Simulation summary

We ran r²SCAN+D3(BJ)-ATM on HfTi₃Sn₈ [P422] and found that its density of states within about 0.4 eV of the Fermi level is 0.538 states/eV per atom.
We ran HSE06 hybrid DFT on Ti₄ZnPt [Cmmm] and found that its calculated band gap is 0.00 eV.
We ran DFT (PBEsol) on VW [Cmmm] and found that its phonon-limited resistivity at 300 K is 7.4 μΩ cm.
When Y₂Se₃ [P2₁/m] is calculated with HISS, the calculated smallest direct gap is 2.368 eV.
We ran HSE06 hybrid DFT on Ge₂S₃Te [P3m1] and found that its density of states within about 0.2 eV of the Fermi level is 0.289 states/eV per atom.
We ran HSE06+D3 on Zn₂F₃I [Cm] and found that its calculated band gap is 4.33 eV.
We ran r2SCAN meta-GGA on KCaIrH6 [F-43m] (remark: without LO-TO splitting) and found that its top optical phonon is 2053 cm-1.
We ran GFN1-xTB (tight binding) on Be₅Se₂Te₃ [I4̄m2] and found that its elastic constant C44 is 77.01 GPa, its Poisson's ratio (Hill average) is 0.215, its longitudinal speed of sound in a polycrystal is 5.828 km/s, its transverse speed of sound in a polycrystal is 3.513 km/s and its elastic Debye temperature is 428.0 K.
When MnCoNiTl [F4̄3m] is calculated with r2SCAN meta-GGA, the energy of formation is 0.11 eV/atom.
When ZrPd₂ [I4/mmm] is calculated with N12, the density of states within about 0.2 eV of the Fermi level is 0.622 states/eV per atom and the mean Fermi velocity is 3.728 10⁵ m/s.
We ran PET-OMat-S (machine-learned potential) on chalcopyrite MgSiAs2 [I-42d] and found that its volume is 24.1 Å³/atom.
We ran DFT (PBEsol) on In₂PSb [P3m1] and found that its bulk modulus is 52 GPa.
When HfTi₅In₂ [Cmmm] is calculated with DFT (PBEsol), the shear modulus (Hill average) is 63.84 GPa, the Young's modulus (Hill average) is 161.7 GPa, the highest zone-centre vibration of the computed cell is 251.0 cm⁻¹, the energy of mixing from Ti3In and Hf3In in the I4/mmm structure is 25.72 meV/atom, the Poisson's ratio (Hill average) is 0.266 and the longitudinal speed of sound in a polycrystal is 5.201 km/s.
We ran HISS on As2GaN3 [P3m1] (remark: doubtful: it relaxed to a cell whose proportions differ from the given one's by over 8%) and found that its volume is 17.8 Å³/atom.
When SrCa₂Si [P4/mmm] is calculated with HSE12s, the bulk modulus is 23 GPa.
We ran PET-OMAD-S (machine-learned potential) on ZrOTe [P4/nmm] and found that its elastic constant C44 is 8.43 GPa and its Poisson's ratio (Hill average) is 0.288.
We ran r2SCAN meta-GGA on NaLi₂Zr₃Rh₃Sn₃ [Imm2] (remark: without LO-TO splitting) and found that its top optical phonon is 391 cm-1.
When Ga₂TeSe [P6̄m2] (+1.2% [112̄0] uniaxial strain) is calculated with PET-OMAD-S+D3(BJ) (machine-learned potential), the volume is 25.4 Å³/atom.
When LaGa2Ge2 [P-3m1] is calculated with r²SCAN+SOC, the density of states within about 0.2 eV of the Fermi level is 0.353 states/eV per atom.
When PtAg₃ [Pm3̄m] (+2% (111) biaxial strain) is calculated with DFT (PBEsol), the density of states within about 0.2 eV of the Fermi level is 0.308 states/eV per atom, the energy relative to the unstrained cell is 8.558 meV/atom and the mean in-plane stress, positive in tension is 4.234 GPa.
We ran DFT (PBEsol) on Zn₃S₂Te [I4̄m2] and found that its shear modulus (Hill average) is 29.46 GPa, its Young's modulus (Hill average) is 77.19 GPa, its elastic constant C11 is 118.3 GPa, its elastic constant C12 is 32.63 GPa and its elastic constant C13 is 54.88 GPa.
We ran r2SCAN meta-GGA on BaAuSn [P6₃/mmc] (-0.75% (112̄0) biaxial strain) (remark: without LO-TO splitting) and found that its top optical phonon is 151 cm-1.
When Y6InAgZn4 [I4/mmm] is calculated with HSE06 hybrid DFT, the lowest optical phonon at the zone centre (negative if imaginary) is 39.34 cm⁻¹.
When YTiP₂ [R3̄m] is calculated with DFT-LDA, the volume is 17.7 Å³/atom.